Calculated properties

Calculations on orthorhombic CaAu2Zn5 (010) (Immm) (11.1 Å slab) with r2SCAN meta-GGA yield a calculated bandgap energy of 0.00 eV.

With DFT-LDA, we obtain for Sb substituting for In in Pd3In (Pm-3m) (1 in 8) (remark: doubtful: it includes the strain energy of another functional's geometry) a substitutional energy of -0.05 eV.

Calculations on a neutral Al-site vacancy (site 1 of 2) in monoclinic ZnAl4GeN6 (Cm) (36-site supercell) with HISS yield a calculated largest energy gap near the Fermi level of 1.843 eV, a calculated E_LUMO − E_HOMO of 1.082 eV, a net μ_spin per cell of 3 Bohr magnetons and a highest spin magnetic moment among all atomic sites of 0.665 Bohr magnetons.

With PBEsol+DMFT, we obtain for a neutral Sc-site vacancy in tetragonal Sc2FeS4 (I41/amd) (28-site supercell) a max. long-lived d moment (PM state) of 3.390 Bohr magnetons and a largest instantaneous d-shell moment m_inst of 3.484 Bohr magnetons.

Calculations on orthorhombic SrHN (010) (Cmcm) (12.6 Å slab) with SCAN yield an electron affinity of 1.22 eV.

With DFT-LDA, we obtain for monoclinic Tl2PdHgCl6 (C2/m) (remark: doubtful: it includes the strain energy of another functional's geometry) a formation energy per atom of -0.81 eV per atom.

With DFT (PBEsol), we obtain for a Cd-for-Cr substitution in rhombohedral Cu2Cr3TaS8 (R-3m) (1-in-6 replacement) (remark: not the ground state) a substitutional energy of 1.54 eV.

Calculations on a (101) surface slab of Cu2Al5 (t ≈ 8 Å, outermost Cu atoms replaced with Ni) with DFT (PBEsol) yield an average nearest-neighbor distance of 2.574 Å, a distance between the outermost atomic planes of 7.616 Å and a nearest-neighbor distance between a substituted site and the rest of the film of 2.396 Å.

Calculations on cubic Ac2VAlO6 (Fm-3m) with r2SCAN+rVV10 (remark: doubtful: the run may have ended in a false, metastable or unconverged electronic or spin state) yield a N(E) within ~0.4 eV of E_F of 0.346 states/eV per atom and a spin polarization near E_F of 100 %.

Calculations on As substituting for Al in beta-Al2TiO5 (Cmcm) (1 in 12) with DFT (PBEsol) yield a substitutional energy of 6.12 eV.

Calculations on a neutral Cu interstitial in NaSnGaF6 (P312) (27-atom cell) with r2SCAN+rVV10 yield a calculated E_LUMO − E_HOMO of 0.959 eV.

Calculations on tetragonal TaPd2Cu (100) (I4/mmm) (3.8 Å slab) with DFT (PBEsol) yield a specific surface energy of 2.37 J/m2.

Calculations on a (100) surface slab of WPd3 (film thickness ca. 9 Å, {0001} surface in the underlying hexagonal setting, Ni substitution at the outermost Pd positions) with r2SCAN meta-GGA yield an E_vac − E_F of 5.04 eV.

With HSE06 hybrid DFT, we obtain for trigonal Ba3MnSb2O6 (10-10) (P-3m1) (5.0 Å slab) (remark: doubtful: it includes the strain energy of another functional's geometry) a specific surface energy of 0.65 J/m2.

With DFT (PBEsol), we obtain for tetragonal FeCo5 (110) (P4/mmm) (5.2 Å slab) an E_vac − E_F of 4.80 eV.

Calculations on orthorhombic La7NdRh2Ag6 (Fmm2) with DFT (PBEsol) yield a D_calc of 7.835 g/cm3, an average nearest-neighbor distance of 2.933 Å, an average distance from La to the nearest atom of 2.998 Å and an average distance from Nd to the nearest atom of 2.816 Å.